DFT results

At the r²SCAN level, the (111) surface of Zr5AlPb2 (space group I4/mcm) shows a surface formation energy of 1.61 J m-2.

At the HSE06, of the electrons alone, at long wavelengths level, yavapaiite-type BaGe(PO₄)₂ shows an optical birefringence of 0.027 and a RI of 1.651.

At the r²SCAN level, FeSi2 (space group Cmce) shows a magnetic moment of 0.00 Bohr magnetons per atom.

According to r²SCAN with the gap of HSE06, with independent particles, AgCuCdSiSe₄ (space group I4̄) has a maximum principal index of refraction at λ = 1550 nm of 2.71.

According to r²SCAN, K₄TeO₄ (space group P1̄) has a G-modulus of 13 GPa and an E-modulus of 34 GPa.

According to r²SCAN, of the electrons alone, at long wavelengths, MgGa2SiN4 (space group I-42m) has an optical birefringence of 0.016 and a RI of 2.184.

At the r²SCAN level, the (100) surface of KCuS (space group Pnma) shows an ionization potential (IP) of 3.17 eV.

At the HSE level, Zn₃BeS₄ (space group I4̄2m) (temperature: 300) shows a lattice thermal conductivity (LTC) along the highest-LTC direction, HSE06-BTE, 300 K of 19.72 W/m-K, a mean lattice contribution to the thermal conductivity at 300 K with all elements monoisotopic (Boltzmann equation, HSE06) of 19.89 W/m-K, a 4ph share of the total scattering rate of heat-carrying phonons at 300 K (HSE06 phonon BTE) of 8.8 %, a HSE06 BTE mean free path Λ50 at 50% thermal conductivity accumulation at 300 K of 230.3 nm, a 300 K lattice thermal conductivity (LTC) along a from the Peierls–Boltzmann equation using HSE06 of 18.18 W/m-K and a BTE-calculated LTC along the b axis at 300 K using HSE06 of 18.18 W/m-K.

At the r²SCAN level, Al₁₁O₁₅N (space group P1) shows a formation energy per atom of -3.13 eV per atom.

According to r²SCAN+rVV10, ordered GaSb₀.₇₅As₀.₂₅ (space group I4̄2m) has a lattice contribution to the thermal conductivity at 300 K, maximized over direction (Boltzmann equation, r2SCAN functional) of 22.94 W/m-K.

At the r²SCANh level, Ba₃TeO₆ (space group R3̄) shows a magnetic moment of 0.00 Bohr magnetons per atom.

At the HSE06 with spin-orbit coupling level, Bi₃SbTe₂ (space group C2/c) shows an E_inv (HSE06, negative for inverted bands) of -0.03 eV, a bandgap calculated using HSE06 with SOC of 0.00 eV and a topological energy gap from the HSE06 hybrid functional of 0.00 eV.

According to the Boltzmann equation for a metal (on r²SCAN's electron-phonon coupling, with PBEsol's spin-orbit correction), YPdSn (space group Pnma) has an electron MFP at 300 K (r²SCAN, incl. SOC correction if any) of 6.2 nm, a ρph(300 K) from r2SCAN with any SOC correction of 35.63 micro-ohm cm, a ρ(300 K) for 8 nm × 8 nm wire (r2SCAN, SOC-corrected where applicable) of 42.2 micro-ohm cm, a r2SCAN Drude scattering time τ of electrons at 300 K, including any SOC correction of 9.8 fs, a resistivity anisotropy ρ_max/ρ_min of 1.64 and an intrinsic (phonon-limited) resistivity along the easy transport direction at 300 K of 26.81 micro-ohm cm.

According to r²SCAN, kappa-phase Hf₉Mo₄Co has a G-modulus of 55 GPa and an E-modulus of 148 GPa.

At the GGA-PBEsol level, CaAg₂Ge₂(110) surface (space group I4/mmm) shows a WF of 4.10 eV.

At the r²SCAN+U level, SrMnO₂I (space group Cmcm) (remark: without scattering by spins) shows an a-axis lattice thermal conductivity κ_lat at 300 K (r2SCAN+U, phonon BTE) of 3.13 W/m-K, a lattice thermal conductivity along the b axis at 300 K (BTE, r2SCAN+U) of 1.19 W/m-K, a phonon thermal conductivity in the c direction at 300 K from the BTE with r2SCAN+U force constants of 7.84 W/m-K, a lattice thermal conductivity along the most conductive direction at 300 K (BTE, r2SCAN+U) of 7.84 W/m-K and an average κL at 300 K without isotope scattering (r2SCAN+U, phonon BTE) of 4.06 W/m-K.

According to r²SCAN, the (201) surface of MgNb3N4 (space group Cmmm) has a surface formation energy of 1.32 J m-2.

At the r²SCAN+rVV10 level, ordered AlSb₀.₅As₀.₅ (space group P4̄m2) shows a G-modulus of 38 GPa and an E-modulus of 95 GPa.

According to AMSET without the carriers' screening of phonons (r²SCAN's bands fitted to HSE06's, with spin-orbit coupling), defect chalcopyrite CdGa₂S₄ has an AMSET-calculated electron mobility μe at 900 K of 31 cm²/Vs, a maximum n-type power factor at 900 K (AMSET) of 3.9 μW/(cm K²), an n-type Seebeck coefficient S (10¹⁹ cm⁻³, 900 K, AMSET) of -258 μV K⁻¹, a maximum n-type thermoelectric figure of merit at 900 K for an assumed κL of 0.28, an AMSET electron mobility along the second-best axis at 900 K of 32 cm²/Vs and an electron POP scattering rate at 900 K (undoped crystal) of 200.0 per ps.

According to r²SCANh, ErInO₃ (space group P6₃cm) (remark: 4f moments left out) has a magnetic moment of 0.00 Bohr magnetons per atom.

According to r²SCAN+rVV10, In₄Te₃S₂ (space group C2/m) has a volume of 27.9 Å^3/atom.

According to r²SCAN, Ca₂Al₂Sn₂O₉ (space group Pbcn) has a ρ of 4.64 g/cm³, an energy relative to competing phases of -18 meV/atom and a cohesive energy (E_coh) of 5.68 eV per atom.

According to r²SCAN+rVV10, ordered Mg₀.₄Hg₀.₂Zn₀.₄Se (space group C2) has a compression modulus of 57 GPa.

According to r²SCAN+U, LiGdUF₈ (space group I4̄) has a formation energy per atom of -3.97 eV per atom.